Computed values

| crystal | symmetry | case | method | remark | result | observed |
|---|---|---|---|---|---|---|
| Sn3SiO8 | #71 | neutral O vacancy (V_O) (next to 1 Si), vs. pure elements, 36 atoms/cell | MACE-MPA-0 (machine-learned potential) | - | formation energy 3.90 eV | - |
| CuPt-ordered InGaAs2 | R3m | (11-20) surface, 4.2 Å film | GGA-PBE | - | surface energy 0.37 J/m2 | - |
| NaLi7B4O10 | #1 | - | GGA-PBE | - | density 2.122 g/cm³; mean distance to the nearest neighbour 1.599 Å; lattice constant a 5.737 Å; lattice constant b 6.265 Å; lattice constant c 6.653 Å; mean distance from Na to its 4 nearest neighbours 2.334 Å | - |
| TiO2(0 1 0) | #62 | film thickness 5.6 Å | GGA-PBEsol | - | ionization energy 7.86 eV | TiO2 (anatase, I41/amd): ionisation energy 7.3 eV (valence band maximum relative to vacuum) |
| Sb4Se3Te3 | #8 | two-dimensional (2D) nanosheet, 2 ML | PBE+D3(BJ) | - | mean electron effective mass 0.10 m_e | - |
| Al4BAs5 | #160 | - | GGA-PBE | doubtful: the k-mesh, or the interpolation on it, may be too coarse | lattice constant a 3.987 Å; lattice constant c 47.83 Å | - |
| TaNb3Sb4 | #8 | substitutional Ti impurity at the Nb site (Ti_Nb) (site 2 of 4), on 1 of 12 sublattice sites | r²SCAN | doubtful: it includes the strain energy of another functional's geometry | substitution energy -0.48 eV | - |
| α-WP2(1 0 0) | - | film thickness 11.1 Å | GGA-PBE | - | density of states within about 0.2 eV of the Fermi level 0.428 states/eV per atom | - |
| MgCd4Se3Te2 | #160 | - | MACE-MPA-0+D3(BJ) (machine-learned potential) | - | lowest optical phonon at the zone centre (negative if imaginary) 19.81 cm⁻¹ | - |
| MoSi2-type Hf2Cu | #139 | -0.8% biaxial strain in the (001) plane | r²SCAN | - | density of states within about 0.4 eV of the Fermi level 0.500 states/eV per atom | - |
| CoAl | - | (100)-oriented film, ~8 Å thick, indexed on the ordered crystal's axes, outermost Al replaced by Si | WC | - | net magnetic moment 0.32 μB/atom | - |
| InAlO3 | #161 | - | GGA-PBE | - | static dielectric constant 14.2 | - |
| HfNbTi2O8 | P1 | neutral Ti interstitial, 36-atom cell | GGA-PBEsol | - | largest shift of a host atom 2.576 Å | - |
| PbSn2SSe2 | #156 | substitutional Bi impurity at the Sn site (Bi_Sn) (next to 3 S and 3 Se), dopant: Bi, 25% | GGA-PBEsol | doubtful | net spin moment of the cell 0.117 μB; largest spin moment on one atom 0.010 μB | - |
| HfNi4As2 | - | (001) film, about 8 Å thick (on the ordered crystal's own axes) | revPBE | - | density of states within about 0.2 eV of the Fermi level 0.855 states/eV per atom | - |
| rhombohedral Sb(0001) | - | film thickness 7.4 Å | GGA-PBEsol | - | surface energy 0.28 J/m2 | - |
| Ag2AlGaTe4 | I-4 | - | PET-OMAD-S+D3(BJ) (machine-learned potential) | - | shear modulus (Hill average) 16.15 GPa; Young's modulus (Hill average) 43.96 GPa; highest zone-centre vibration of the computed cell 313.2 cm⁻¹; energy of mixing from AgAlTe2 and AgGaTe2 in the I-42d structure 0.840 meV/atom; Poisson's ratio (Hill average) 0.361; longitudinal speed of sound in a polycrystal 3.545 km/s | - |
| SnSTe | #6 | - | PBE+D3(BJ) | - | lattice constant a 6.732 Å; lattice constant b 3.864 Å; lattice constant c 12.20 Å; density 5.827 g/cm³; mean distance to the nearest neighbour 2.727 Å; β of the conventional cell 90.50 ° | - |
| 2H-SiGe(10-10) | - | 13.6-Å-thick slab passivated with hydrogen | HSE06@PBE | - | calculated smallest direct gap 1.337 eV | - |
| NaAlAsI(1 1 0) | #69 | film thickness 5.9 Å | HSE06@PBE | - | calculated band gap 1.39 eV | - |
| CaPdPb | #189 | - | r²SCAN | - | density of states within about 0.4 eV of the Fermi level 0.431 states/eV per atom | - |
| YSc2AlN4 | #10 | - | GGA-PBE | doubtful: the cell and its end members may not have kept one structure | energy of mixing from YSc3N4 and YAl3N4 in the Cmmm structure 76.15 meV/atom | - |
| Cd3Pr | Fm-3m | - | GGA-PBE | not the ground state | density 7.959 g/cm³; mean distance to the nearest neighbour 3.188 Å; lattice constant a 7.362 Å; mean distance from Cd to its 8 nearest neighbours 3.188 Å | a = 7.2 Å (probably Fe3Al type (D0_3), originally reported as B32 structure) |
| Si2CGe | R3m | (11-20) surface, 10.0 Å film | LDA | doubtful: the cell, or its vacuum, may be too small for this result | surface energy 0.65 J/m2 | - |
| PbCdTe2(10-10) | #166 | film thickness 7.8 Å | LDA | - | electron affinity 4.43 eV | - |
| HfTi2N3(0 1 0) | #71 | film thickness 4.4 Å | GGA-PBE | - | mean distance to the nearest neighbour 2.112 Å; distance between the film's outermost nuclei 2.334 Å; shortest distance between two atoms 2.100 Å | - |
| TiGeO4(0 1 0) | #65 | film thickness 13.0 Å | GGA-PBE | - | mean distance to the nearest neighbour 1.880 Å; distance between the film's outermost nuclei 12.50 Å; shortest distance between two atoms 1.814 Å | - |
| ZrV2N3 | #164 | - | GGA-PBEsol | - | calculated band gap 0.00 eV | - |
| Zn4GeSiO8 | #82 | neutral Zn vacancy (V_Zn), simulation box of 28 atoms | GGA-PBEsol | - | mean outward shift of the defect site's first shell of neighbours 0.089 Å; largest shift of a host atom 0.143 Å | - |
| Cu6GaSn | P-6m2 | Zn substituting for Ga, 1 in 6 | GGA-PBEsol | - | density of states within about 0.4 eV of the Fermi level 0.281 states/eV per atom | - |
| In3P2As | #119 | - | GGA-PBE | - | volume 27.3 Å³/atom | - |
| In5PAsSb3(11-20) | #160 | film thickness 8.9 Å | PBEsol+D3(BJ) | - | electron affinity 3.79 eV | - |